When Nb2TeO8 (#12) is calculated with r²SCAN shifted to the HSE06 gap, the lowest photon energy with direct absorption coefficient α_dir ≥ 1 μm⁻¹ is 4.45 eV, the calculated absorption threshold measured from the band-gap energy is 0.55 eV, the lowest photon energy with direct absorption coefficient α_dir ≥ 10 μm⁻¹ is 5.11 eV, the direct-transition absorption coefficient α(589 nm) is 0.00 per μm and the η_max of an ideal 0.5 μm thick solar cell (direct transitions only) is 0.0 %.